First-principles data

crystal	symmetry	system	theory	remark	¹⁷O A_iso [MHz]	¹⁷O dipolar hyperfine coupling T (A∥ = a_iso + 2T) [MHz]
monoclinic HfO2	P21/c	Nb on Hf's site next to Si on Hf's site, charge 0, spin 1/2, about C1 symmetry, nucleus: O with 2 Hf at 2.04 to 2.10 Å and 1 Nb at 2.07 Å, 2.07 Å from the atom with the most spin	r2SCAN on HSE06 geometries	in a test radical the isotropic part was over 25% off the all-electron value	-0.35	-3.01
alpha-aluminum oxide	-	gallium incorporated on the aluminum sublattice neighboring a vacancy on the oxygen sublattice, charge +1, spin 1/2, about C1 symmetry, nucleus: O with 3 Al at 1.83 to 1.98 Å and 1 Ga at 2.05 Å, 2.05 Å from the atom with the most spin	r2SCAN on HSE06 geometries	this charge is never the stable one; in a test radical the isotropic part was over 25% off the all-electron value	-37.8	-8.52